BuSH adsorbed on hydroxylated monoclinic ZrO2(-111), with 4.5 bridging OH per nm², molecular adsorption, coverage 0.75 nm⁻² by r2SCAN+rVV10 (remark: not checked against measurements; at best metastable, as a reacted form is lower in r2SCAN+rVV10; a bond of the surface opens) => binding energy to the surface (negative if bound) -1.11 eV
dissociative electron capture by gaseous RuCl2Br to give RuClBr⁻ and atomic chlorine by CCSD(T)//ωB97X-D3(BJ) (remark: not checked against measurements) => thermochemical threshold at 0 K -0.29 eV
reaction Co(Me-amd)2* → Co(CH3NC(CH2)NCH3)(Me-amd)* + H* on Si-terminated CoSi2(111), Me-amd: N,N'-dimethylacetamidinate by RPBE//rev-vdW-DF2 (remark: this method puts whole depositions too far uphill) => reaction energy relative to isolated adsorbed species, without coadsorbate interactions 0.05 eV
Si2Ti (space group #70), isolated [100] nanowire with a diameter of 0.47 nm, made, axes chosen so that a < b < c, 6-atom Ti2Si4 repeat unit by DFT-r2SCAN (remark: not checked against measurements; partly reconstructed from the ideal cut; magnetic here, unlike the bulk, perhaps spuriously) => energy per atom relative to the bulk crystal at 0 K 1.292 eV atom⁻¹, excess energy per unit nominal surface area at 0 K 1.75 J m-2
Σ35 (513)[11-2] symmetric tilt grain boundary in diamond-cubic Ge by DFT-r2SCAN (remark: from thin grains and few k-points, so it can be tenths of an eV off) => energy of the highest occupied state relative to the bulk valence-band top -0.08 eV, lowest unoccupied level with respect to the bulk conduction band bottom 0.36 eV
clean W(110) surface, reaction [C2H5O]* + HfCl4 → Cl* + [C2H5O]HfCl3 at a full inhibitor layer of ethanol (bound by EtOH → C2H5O* + ½ H2; 6.7 per nm²), simulation cell cross-section 1.48 nm² by rev-vdW-DF2//r2SCAN+rVV10 (remark: not checked against measurements; a higher saddle may lie on the way; a lower path may exist; an unconfirmed saddle) => TS energy relative to separated reactants 1.54 eV, activation barrier from the adsorbed state 1.91 eV
the gas-phase dissociation InH2(OEt)⁻ → InH2 + OEt⁻ by ωB97M-V//ωB97X-D3(BJ) (remark: not checked against measurements) => energy change on dissociation at 0 K 2.43 eV
Hf0.5Zr0.5O2:Gd,Si (P21/c monoclinic), Gd on 6.25% and Si on 3.12% of cation sites, compensating vacancies on 1.56% of O sites, zero external stress, random alloy modelled by one Zr15Hf14Gd2SiO63 SQS by r2SCAN+rVV10 => beta angle of the monoclinic unit cell 99.4 degrees, volume per cation site 35.21 Å^3
the gas-phase dissociative ionization e⁻ + SiMe2F(NHSiMe3) → SiMeF(NHSiMe3)⁺ + CH3 + 2 e⁻ by B2GP-PLYP-D3(BJ)//ωB97X-D3(BJ) (remark: not checked against measurements) => thermochemical threshold at 0 K 9.93 eV
amorphous In-Ga-Zn oxide (In:Ga:Zn = 2:1:2), O atom (of a hydroxyl; neighbours Zn at 2.11 Å (which has 4 O), In at 2.28 Å (5 O), In at 2.46 Å (5 O); H at 0.985 Å; 0.99 Å from the defect) at an O vacancy holding two H (charge +2; as one H on metal and a hydroxyl; the missing O was bonded to 1 In, 1 Ga and 2 Zn; nearest metals Zn at 1.8 Å, Zn at 2.0 Å, Ga at 2.2 Å, In at 2.9 Å and Zn at 3.3 Å) by HSE06 ΔSCF on r2SCAN geometries (remark: a learned potential made the glass; without the cell's charged background, about 0.2 eV higher per unit of positive charge) => O 1s binding energy relative to the average for oxygen in the defect-free film 1.22 eV
La,Ta-codoped polar orthorhombic ZrO2 (Pca2₁) with 12.5% La and 12.5% Ta on the cation sites, zero stress, single Zr24La4Ta4O64 SQS, single domain, axis 1 ∥ long axis, axis 3 ∥ P (fluorite reference) by DFT-PBEsol (remark: not checked against measurements; the polar phase is strongly distorted) => C44 57 GPa, C55 17 GPa, C66 61 GPa
Cu (space group Fm-3m), Ta migration by the vacancy mechanism, path: the lowest for long-range travel, on Cu's site, paired with a vacancy of Cu by RPBE (remark: a rival form or path lies close; the same calculation in PBEsol missed its lab check) => lowest principal component of the activation elastic dipole tensor, transition state minus the orientation average of the ground state (positive if the crystal expands) -5.6 eV, second-largest eigenvalue of the migration dipole tensor P_sad − ⟨Pgs⟩, ground state averaged over its orientations, positive sign for dilation 0.0 eV, max. principal value of the migration dipole tensor, transition state minus orientational average of the ground state (> 0 for expansion) 4.3 eV
gas-phase dissociative electron attachment e⁻ + GaCl2(NEtMe) → GaCl(NEtMe)⁻ + Cl by ωB97M-V//ωB97X-D3(BJ) (remark: not checked against measurements) => thermochemical threshold at 0 K 1.95 eV
anatase TiO2 with 2 Ti replaced by Ge in a supercell of 8 formula units, one unstressed quasirandom C2/m supercell, prototype anatase axes ordered a ≤ b, constant-strain values for one domain at 0 K by DFT-PBEsol (remark: the same calculation in r2SCAN+rVV10 missed its lab check) => b-axis relative permittivity between −1 and +1 MV/cm 37.6, field-induced polarization along b at 1 MV/cm 3.24 μC/cm2, stored energy density U under an electric field of 1 MV/cm along b 1.62 J/cm³
acid dissociation C6H8NO6⁻ ⇌ C6H7NO6²⁻ + H⁺ in aqueous solution, ligand, in any protonation state: nitrilotriacetate by ωB97M-V/SMD//B3LYP-D4 with 12 explicit outer waters (remark: the method's mean absolute error on like measurements is 1.1 log units) => −log₁₀ Ka (T = 25 °C) 3.3, standard free energy of reaction (ΔG°_r, 25 °C) 19.1 kJ/mol
Si (space group Fd-3m), in biaxial tension in (110), equal strains in the plane, free along its normal by DFT-PBEsol => average in-plane true stress at 12% biaxial strain 16.4 GPa, average in-plane true stress at 14% biaxial strain 17.2 GPa, average in-plane true stress at 16% biaxial strain 17.7 GPa, average in-plane true stress at 18% biaxial strain 17.8 GPa, average in-plane true stress at 20% biaxial strain 17.5 GPa
Hf(NH3) adsorbed on Hf/N-terminated HfN(100) by RPBE//rev-vdW-DF2 (remark: the same calculation in rev-vdW-DF2 missed its lab check; the program warned about an electronic state) => formation energy using bulk hafnium and the gas-phase NH3 molecule as references 1.60 eV
underdense amorphous InGaZnO4 of density 5.53 g/cm³, O atom (bonded to 3 Ga; 2.66 Å from the defect) at an O vacancy holding one H (charge +1; as H on metal; the missing O was bonded to 1 Ga and 3 Zn; nearest metals Ga at 1.9 Å, Zn at 2.1 Å, Zn at 2.7 Å, Zn at 3.3 Å and Zn at 3.4 Å) by HSE06 on r2SCAN geometries (remark: such values missed their lab check; a learned potential made the glass) => ¹⁷O C_Q 5.09 MHz
Zr segregated to the Σ3(110) twist grain boundary of bcc Mo, solute coverage of one atom per 0.84 nm² by DFT-PBEsol (remark: only its sign in r2SCAN was checked against measurements) => ΔW_sep per solute atom (Rice-Wang), solute at the most stable site of either fracture surface, negative for embrittlement -1.04 eV
Al(CH3)2* + TaF5* → Al(CH3)2F* + TaF4* on Al3Ta(110) (Al termination) by harmonic transition-state theory on rev-vdW-DF2 (remark: this method missed its lab check on barriers) => log10 k_fwd (s⁻¹ per site, unit coverages) at 200 °C 11.8, log10 k_fwd (s⁻¹ per site, unit coverages) at 300 °C 11.9, log10 k_fwd (s⁻¹ per site, unit coverages) at 400 °C 12.0, common logarithm of the rate constant of the back reaction in s⁻¹ per site, at 300 °C and unit coverages 5.3
TeZn (space group #216), ISF lying in the (111) plane by DFT-r2SCAN => expansion normal to the fault plane 0.035 Å, fault-induced potential step ΔV (electron potential energy), crossing towards the cation face -0.018 eV
amorphous Si3N4 surface with 4.3 NH2 nm⁻² and 4.3 NH nm⁻², reaction N-H* + CoCp2 → N-Co(C5H5)* + CpH (CoCp2 = bis(cyclopentadienyl)cobalt), A = 1.16 nm², P = 10 Pa by transition-state theory on optB88-vdW//r2SCAN+rVV10 (remark: r2SCAN+rVV10 missed its lab check on sticking probabilities; a lower path may exist; a spin crossing wasn't calculated; its edge-sharing tetrahedra may be unusually reactive; its electronic state is in doubt; one patch of a glass that a learned potential made; the slab has a lower form) => base-10 logarithm of the per-site net rate in s⁻¹ at 150 °C, assuming no competing reactions -11.1, base-10 logarithm of the per-site net rate in s⁻¹ at 250 °C, assuming no competing reactions -9.5, base-10 logarithm of the per-site net rate in s⁻¹ at 350 °C, assuming no competing reactions -7.3, base-10 logarithm of the per-site net rate in s⁻¹ at 450 °C, assuming no competing reactions -5.8
wurtzite GaN with Zn on 16.7% of the cation sites and Ta on 8.33% of the cation sites, stress-free, one quasi-random Ga36Zn8Ta4N48 cell by DFT-PBEsol (remark: the same calculation in r2SCAN+rVV10 missed its lab check) => εxx^∞ (x ⊥ c) 6.36, electronic contribution-only relative permittivity ε∞,33, 3 ∥ c 6.61
bare TiN(100) surface, reaction Mo(C6H6)2 → C12H11Mo* + H* (by C-H scission, on the surface's metal atoms) at a full inhibitor layer of butanethiol (bound by BuSH → C4H9S* + ½ H2; 5.6 per nm²), A = 1.78 nm², P = 10 Pa by transition-state theory on r2SCAN+rVV10 (remark: not checked against measurements; a structure isn't fully relaxed; from a constrained structure, not a true saddle; its electronic state is in doubt; the final products' energy is unknown; the inhibitors move aside, over an unknown barrier; the reference layer relaxed to a lower form; with estimated vibrations) => base-10 logarithm of the per-site net rate in s⁻¹ at 150 °C, assuming no competing reactions -78.3, base-10 logarithm of the per-site net rate in s⁻¹ at 250 °C, assuming no competing reactions -63.3, base-10 logarithm of the per-site net rate in s⁻¹ at 350 °C, assuming no competing reactions -53.1
Pt2CuIn (space group P4/mmm), averaged over orientations, single crystal with fully diffuse surfaces by PBEsol + a Boltzmann size-effect model (remark: not checked against measurements; its bulk resistivity comes from a calculation that missed its lab check) => thin-film resistivity at 295 K and 5 nm thickness 22.1 μΩ-cm, thin-film resistivity at 295 K and 10 nm thickness 15.4 μΩ-cm, thin-film resistivity at 295 K and 20 nm thickness 11.6 μΩ-cm, thin-film resistivity at 295 K and 50 nm thickness 9.19 μΩ-cm
clean Ru(0001) surface, N atom (bonded to Ru of the surface) of reacted NF3 (split into N (on Ru) and 3 × F (on Ru)), adsorbed at a surface density of 0.99 × 10¹⁴ per cm² by r2SCAN on r2SCAN+rVV10 geometries (remark: other products may be lower) => net Bader charge of the nitrogen atom in the ground state -0.47 e, Bader charge on core-ionised N, counting the hole's positive charge -0.62 e, screening electrons gained by the adsorbate with the core hole (Bader count, which overstates charge transfer) 1.14
SiIN(CH3)2* on Si-terminated Mo3Si(110) by rev-vdW-DF2 => shortest adsorbate-to-substrate N–Mo bond distance 2.37 Å, nearest-neighbor distance from adsorbate Si to surface Si 2.35 Å, shortest adsorbate-to-substrate Si–Mo bond distance 2.47 Å, length of the longest C-N bond within the adsorbed species 1.49 Å, d(N–Si) in the adsorbate 1.84 Å, d(Si–I) in the adsorbate 2.52 Å
silylation channel of the gas-phase TiBr4 + SiH2Cl2 reaction leading to Ti(SiHCl2)Br3 + HBr by ωB97X-D3(BJ) => Ti-Si distance (new bond, first product) 2.50 Å, MBO(Ti–Si) for the new bond in the first product 0.92, charge on Ti in the first product from Hirshfeld population analysis 0.27 e, length of the new hydrogen–bromine bond in the second reaction product 1.42 Å, Mayer bond index for the H-Br bond formed in the second product 0.99
the aqueous oxidation of the Ge-S bond of GeH2(OH)-SGeH3 (a cluster model of GeS2) by Br2, 3 further explicit waters, etchant at 1 mol/L, multistep oxidation by ωB97M-V/C-PCM//B3LYP-D4 (remark: this method missed its lab check) => Gibbs energy change ΔG for forming the prereaction complex from the separated reactants at 25 °C 41.1 kJ/mol, free energy of INT1 (bond still intact) relative to isolated reactants at 25 °C 33.3 kJ/mol, Gibbs free energy of the second intermediate (bond cleaved, new group on the central atom) relative to the separated reactants at 25 °C -21.3 kJ/mol, Gibbs free energy change ΔG from the free reactants to the 3rd intermediate (bond broken, central atom bearing a new group) at 25 °C -14.7 kJ/mol, ΔG(separated reactants → product complex) at 25 °C -27.6 kJ/mol
P + Pd system (two neutral atoms in free space), lowest potential curve found, separated-atom asymptote set to zero by scalar-relativistic ωB97M-V (remark: not checked against measurements) => two-body interaction energy at 2 Å separation -1.726 eV
gas-phase reaction Pt(MeCp)Me3 → PtMe3 + MeCp by PBE0-D3(BJ) => r_min(Pt–C), leaving ligand, reactant 2.305 Å, longest Pt-C bond length to the leaving ligand in the reactant 2.331 Å, total Mayer-Wiberg bond order to the leaving ligand 0.84, Σq_Bader over the atoms of the leaving ligand, reactant state -0.17 e, non-ZPE-corrected dissociation energy to fragments in their unrelaxed geometries 465 kJ/mol
amorphous InGaO_x (In/Ga = 1/1), In atom (bonded to 5 O; 2.45 Å from the defect) at an O vacancy holding one H (charge +1; as H on metal; the missing O was bonded to 3 In; nearest metals In at 2.0 Å, In at 2.1 Å, In at 2.5 Å, Ga at 3.2 Å and In at 3.5 Å) by LAK on r2SCAN geometries (remark: such values missed their lab check, which had only other elements; a learned potential made the glass) => nuclear quadrupole interaction constant C_Q(¹¹⁵In) -300 MHz